First-principles data

Calculations on an O atom (bonded to 2 In and 1 Zn; 3.01 Å from the defect) at interstitial H (charge -1; as a hydroxyl; nearest metals Ga at 2.5 Å, Zn at 2.6 Å, Ga at 2.6 Å, In at 2.8 Å and Ga at 3.0 Å) in InGaZnO₄ (amorphous, quench rate = 270 K/ps) with r²SCAN (remark: not checked against measurements; a learned potential made the glass; metals trap two of the electrons, and in HSE06 such forms are almost never as stable as charge +1; includes a lasting rearrangement of the glass; without the cell's charged background, about 0.2 eV higher per unit of positive charge; with the core hole its sign may differ) yield an initial-state ΔBE(O 1s) vs. the O mean in the defect-free film of -0.44 eV and an initial-state ΔBE(O 1s) vs. the same atom without the defect of 0.34 eV.